Simulation summary

optB88-vdW//r²SCAN+rVV10 gives the reaction [C11H19O2]* + Ru(EtCp)2 → EtCp* + [C11H19O2]Ru(EtCp) (Ru(EtCp)2 = bis(ethylcyclopentadienyl)ruthenium) at a full inhibitor layer of 2,2,6,6-tetramethyl-3,5-heptanedione (enol) (bound by Hthd + NH2* → C11H19O2* + NH3; 1.7 per nm²) on a-Si3N4 slab terminated by NH2 (4.3 nm⁻²) and NH (4.3 nm⁻²) (1.16 nm² cell) (remark: not checked against measurements; from a constrained structure, not a true saddle; its edge-sharing tetrahedra may be unusually reactive; one patch of a glass that a learned potential made; the slab has a lower form) a ΔE‡ relative to the separated reactants of 9.42 eV and an energy barrier with respect to the adsorbed state of 10.50 eV.
PBEsol ΔSCF on r²SCAN+rVV10 geometries gives a surface Zn atom (bonded to 3 O, and to Cl of the adsorbate; 0.6 Å below the adsorbate-free surface's top heavy atom) beside intact adsorbed ZnCl2 on amorphous InGaZnO4 surface at a coverage of 6.9 OH per nm² (coverage 0.86 per nm²) (remark: its lab check passed, but had no case like this; one small patch, and a learned potential made the glass; the surface is metastable, as it has a lower form; a bond of the surface opens) a Zn 2p3/2 binding energy shift relative to the substrate peak of 0.66 eV.
harmonic transition-state theory on optB88-vdW//rev-vdW-DF2 gives the reaction RhCp(CO)2* + H* → Rh(CO)2* + CpH* on Rh(211) (remark: the same calculation in rev-vdW-DF2 missed its lab check on barriers; a bond is so stretched that an adsorbate may be little more than its pieces; the saddle is only one stage's, and another may be higher; DFT didn't follow the whole path) a log10 of the forward reaction rate per site in s⁻¹ at unit coverages and 200 °C of 3.2, a log10 of the forward reaction rate per site in s⁻¹ at unit coverages and 300 °C of 4.9 and a log10 of the forward reaction rate per site in s⁻¹ at unit coverages and 400 °C of 6.1.
r²SCAN with HSE06 band edges predicts that Ag on Zr's site in ZrO2 (Pca21) (in the growth that favours it most, with chemical potentials relative to the elements of 0 eV for Ag and -8.99 eV for Zr) (remark: not checked against measurements) has a charge-state +1 formation energy (EF at the VB maximum) of 3.07 eV, a charge-state 0 formation energy (EF at the VB maximum) of 3.85 eV, a charge-state -1 formation energy (EF at the VB maximum) of 5.16 eV, a charge-state -2 formation energy (EF at the VB maximum) of 7.17 eV, a charge-state -3 formation energy (EF at the VB maximum) of 10.08 eV and a defect formation enthalpy with the Fermi energy at midgap of 1.67 eV.